Computed values

According to r2SCAN ΔSCF on r2SCAN+rVV10 geometries, a C atom (in C12H33HfN4; bonded to 3 H and C; C-C 1.52 Å) of reacted Hf(NEtMe)4 (turned into C12H33HfN4 (with H from the slab, on O)) on amorphous SiO₂ with 4.1 OH groups/nm² (coverage 0.69 per nm²) (remark: its lab check passed, but had no case like this; one small patch, and a learned potential made the glass; the surface is metastable, as it has a lower form; other products may be lower) has a C 1s binding energy (referenced to the vacuum level of the adsorbate-free surface, calibrated to one measured line) of 290.13 eV.